Calculated properties

formula; space group; theory; remark; result
MgGa5P4; R3m; DFT-LDA; -; mean atomic volume 20.9 Å^3/atom
beta-Bi2Pd; -; DFT-LDA; without LO-TO splitting; highest-frequency Γ mode without LO–TO splitting 112 cm-1